DFT results

r2SCAN predicts that NaReO4 in #15 has an a of 7.545 Å, a unit-cell edge length b of 11.58 Å and a c-axis length of 5.335 Å.
r2SCAN+D3(BJ) predicts that TiNbGe4 in #38 has an average DOS within approximately ±0.4 eV of the Fermi level of 0.469 states/eV per atom.
PBE gives the (100) surface of Ru2CuAl in Pmn21 (8.6 Å film) a calculated electronic band gap of 0.00 eV.
LDA predicts that a two-dimensional (2D) nanosheet of VSnS2Se2 in #6 (1-layer) (remark: doubtful: it includes the strain energy of another functional's geometry) has a heat of formation of -0.50 eV atom⁻¹.
HSE06@PBE predicts that Cd_Zn in ordered Mg0.5Zn0.5Sn0.5Ge0.5O3 in #146 (sublattice concentration 1/4) has a calculated maximum gap around the Fermi energy of 3.926 eV and a calculated energy gap between occupied and unoccupied states of 3.926 eV.
PET-MAD-S 1.6 (machine-learned potential) gives PbSn4 in #119 (remark: without LO-TO splitting) a highest optical phonon frequency at Γ of 175 cm-1.
PBEsol gives ordered GeTe0.5Se0.5 in #6 an arithmetic mean of the Voigt and Reuss shear moduli of 30.18 GPa, a Hill Young's modulus E_H of 73.92 GPa, a ΔH_mix relative to GeTe (R3m) and GeSe (R3m) of 21.86 meV/atom, an isotropic Poisson ratio (VRH) of 0.225, a v_L (polycrystal) of 3.763 km s⁻¹ and an aggregate shear-wave velocity V_S of 2.242 km s⁻¹.
LDA gives a two-dimensional (2D) nanosheet of Cr2SOBr2 a maximum spin magnetic moment on a single atom of 2.900 Bohr magnetons and an E_mix (reference: CrSBr and CrOBr sheets of the same type) of 193.1 meV/atom.
PBE+D3(BJ) predicts that a two-dimensional (2D) nanosheet of TiS2 in #164 (3 layers thick) has an average nearest-neighbour interatomic distance of 2.412 Å, a thickness between the outermost atoms of 14.03 Å and an average interlayer spacing of 5.576 Å.
PBE gives neutral V_P (site 1 of 2) in ordered AlP0.75As0.25 in #38 (relative to the pure elements, supercell of 32 atoms) a defect formation energy of 4.05 eV.
r2SCAN predicts that In substituting for Al in AgAlTe2 in I-42d (1 in 10) has an a of 6.388 Å, a c-axis length of 12.17 Å, an average bond length at the dopant site (4 nearest neighbors) of 2.803 Å and a relative change in volume per atom of 1.031 %.
LDA gives the (11-20) face of Ti4InC2Sb in #187 (8.0 Å slab) a calculated electronic band gap of 0.00 eV.
PBE gives the (110) surface of chalcopyrite AgInS2 in I-42d (4.2 Å film) a conduction band minimum below the vacuum level of 4.09 eV.
vdW-DF-cx predicts that InSbSe3 in #160 has a volume of 25.8 Å³/atom.
PBE gives In3GaSb4 in P-43m a ΔH_mix relative to InSb (F-43m) and GaSb (F-43m) of 10.35 meV/atom.
r2SCAN gives the (11-20) face of PtAuIn4 in #166 (4.6 Å slab) (remark: doubtful: it includes the strain energy of another functional's geometry) a surface formation energy of 0.79 J/m².